DFT results

HSE06-D3(BJ)//r2SCAN+rVV10 gives the etch step (*O)2TiF2 + H2O(g) → (*O)TiF2(OH) + *OH (H2O breaking the Ti-O back bond; once the site has reacted with 1 HF; Ti in place of the reacting Si atom; the site also has a dative bond to *OH) on α-cristobalite SiO2(101) with 4.9 single silanols per nm² (1.63 nm² cell) (remark: not checked against measurements; other bonds change too) a reaction energy (from the separated reactants to the product, at the best site found) of 0.03 eV.
DFT (r2SCAN) predicts that an O atom (neighbours In at 2.12 Å (which has 5 O), In at 2.15 Å (6 O), In at 2.39 Å (6 O), In at 2.40 Å (6 O)) in amorphous In-Zn-O with In:Zn = 2:1 (sample 2, generated by quenching, no defect introduced) (remark: not checked against measurements; a learned potential made the glass) has an initial-state O 1s binding-energy shift (relative to its element's mean in the defect-free film) of 0.54 eV.
harmonic transition-state theory on r2SCAN+rVV10//rev-vdW-DF2 gives the reaction Ti(CH3)2Cp2* → Ti(CH2)(CH3)Cp2* + H* on Si-terminated C54-TiSi2(111) (remark: the same calculation in rev-vdW-DF2 missed its lab check on barriers) a log10 of the forward rate constant in s⁻¹ (200 °C) of 8.0, a log10 of the forward rate constant in s⁻¹ (300 °C) of 8.7, a log10 of the forward rate constant in s⁻¹ (400 °C) of 9.2, a log10 of the backward rate constant in s⁻¹ (300 °C, per site at unit coverages) of 3.8 and a log10 of the reaction probability per collision from the gas (300 °C) of -2.9.
hybrid DFT (HSE06) gives a nearest-neighbor C<sub>Si</sub>–C<sub>i</sub> pair in Si-I (most favourable atomic arrangement for each defect charge) (remark: a charge isn't stable at this strain) a change in formation energy at -2% biaxial strain in the (001) plane in the most favourable orientation (charge -1, Fermi level at the valence band top) of -663 meV and a change in formation energy at +2% biaxial strain in the (001) plane in the most favourable orientation (charge -1, Fermi level at the valence band top) of -345 meV.
DFT (r2SCAN) gives a complex of vanadium incorporated on the Si sublattice and an interstitial H atom in 4H-SiC (4H polytype, charge +1, C1 but nearly Cs symmetry, local vibrational mode: the 2nd highest of 2) (remark: may lie within the host's longitudinal optical band) a harmonic wavenumber of 969 cm-1.
LAK on r2SCAN geometries predicts that a Zn atom (bonded to 4 O; 2.25 Å from the defect) at an O vacancy (charge +2; the missing O was bonded to 4 Zn; nearest metals Zn at 1.9 Å, Zn at 2.3 Å, Zn at 2.3 Å, Zn at 2.6 Å and Zn at 3.1 Å) in amorphous In-Zn-O with In:Zn = 1:5 (remark: such values missed their lab check; a learned potential made the glass) has a quadrupole coupling C_Q of ⁶⁷Zn of 30.0 MHz.
HSE06 ΔSCF on r2SCAN+rVV10 geometries gives a Cl atom (bonded to Si of the surface; one of 2 alike) of reacted HfCl4 (split into Cl2Hf (on N and Si) and 2 × Cl (on Si)) on bare β-Si3N4(10-10) (coverage 0.76 per nm²) (remark: its lab check passed, but had no case like this; other products may be lower) a core-level Cl 2p3/2 binding energy (from the vacuum level of the adsorbate-free surface, calibrated to one measured line) of 205.43 eV.
optB88-vdW//rev-vdW-DF2 gives the reaction CCHCC(C)O* → CCHC* + CCO* on Ir(211) (remark: the same calculation in rev-vdW-DF2 missed its lab check) an activation barrier from the adsorbed reactant of 0.94 eV.
harmonic transition-state theory on r2SCAN+rVV10//rev-vdW-DF2 predicts that the conversion of cyclo[CCCHCHCHCH]* to cyclo[CCCCHCHCH]* + H* over Si-terminated t-WSi<sub>2</sub>(112) (t = tetragonal) (remark: the same calculation in rev-vdW-DF2 missed its lab check on barriers; a much lower path may exist) has a log10 of the forward rate constant in s⁻¹ (200 °C) of -1.8, a log10 of the forward rate constant in s⁻¹ (300 °C) of 0.7, a log10 of the forward rate constant in s⁻¹ (400 °C) of 2.4 and a log10 of the backward rate constant in s⁻¹ (300 °C, per site at unit coverages) of -3.2.
PBEsol + defect scattering theory gives Cl<sub>Co</sub> in CoSi<sub>2</sub> (Fm-3m) (remark: not checked against measurements) a residual resistivity in the dilute limit of 15.3 μΩ cm per at.%.
r2SCAN + spin-orbit coupling + Boltzmann transport with a constant relaxation time predicts that La<sub>2</sub>Zn<sub>3</sub>Ge<sub>6</sub> (Cmcm) (geometry optimized at the r²SCAN level, axis convention c < a < b) (remark: the same calculation in r2SCAN missed its lab check on Hall coefficients for a constant mean free path; so anisotropic that a polycrystal's value can lie far from the mean) has an ordinary weak-field Hall coefficient at 295 K (negative if electron-like) (field along a) of -10.0 ×10⁻¹⁰ m³/C, an ordinary weak-field Hall coefficient at 295 K (negative if electron-like) (field along b) of 11.8 ×10⁻¹⁰ m³/C, an ordinary weak-field Hall coefficient at 295 K (negative if electron-like) (field along c) of -19.0 ×10⁻¹⁰ m³/C and an ordinary weak-field Hall coefficient at 295 K (negative if electron-like) (averaged over directions) of -5.74 ×10⁻¹⁰ m³/C.
transition-state theory on rev-vdW-DF2//r2SCAN+rVV10 predicts that (cyclopentadienyl)tris(dimethylamido)hafnium adsorbed on a full inhibitor layer of HCOOH (bound by HCOOH → CHO2* + ½ H2; 7.6 per nm²), less one molecule per cell, on Ru(0001) (clean surface) (cell footprint 1.57 nm², gas pressure set to 10 Pa) (remark: not checked against measurements; with estimated vibrations) has a log10 of the equilibrium fractional coverage by the intact molecule, ignoring reactions (250 °C) of -7.6.
PBE0-D3(BJ)//ωB97X-D3(BJ) predicts that the reaction SiHCl<sub>2</sub>I(g) + e⁻ → SiHClI⁺(g) + Cl⁻(g) + e⁻ (remark: not checked against measurements) has a thermochemical threshold energy at 0 K of 8.62 eV.
r2SCAN + spin-orbit coupling + Boltzmann transport with a constant relaxation time predicts that RuSn<sub>2</sub> (I4/mcm) (structure optimized with r2SCAN) (remark: the same calculation in r2SCAN missed its lab check on Hall coefficients for a constant mean free path; a component's sign depends on the scattering that is assumed) has an ordinary weak-field Hall coefficient at 295 K (negative if electron-like) (field along a) of 2.07 ×10⁻¹⁰ m³/C, an ordinary weak-field Hall coefficient at 295 K (negative if electron-like) (field along c) of 0.623 ×10⁻¹⁰ m³/C and an ordinary weak-field Hall coefficient at 295 K (negative if electron-like) (averaged over directions) of 1.58 ×10⁻¹⁰ m³/C.
LAK on r2SCAN geometries predicts that an O atom (bonded to 2 In and 1 Ga; 3.90 Å from the defect) at an O vacancy (charge +2; the missing O was bonded to 2 In and 1 Zn; nearest metals In at 2.2 Å, Zn at 2.3 Å, In at 2.4 Å, Ga at 3.2 Å and In at 3.5 Å) in a-InGaZnO<sub>4</sub> (low density, 4.75 g/cc) (remark: such values missed their lab check; a learned potential made the glass; includes a lasting rearrangement of the glass) has a quadrupole coupling C_Q of ¹⁷O of 4.59 MHz.
ωB97M-V//ωB97X-D3(BJ) predicts that gaseous Sc(MeCp)2 (name: bis(methylcyclopentadienyl)scandium) (remark: not checked against measurements) has a vertical ionization energy of 5.05 eV and an adiabatic ionization energy of 4.99 eV.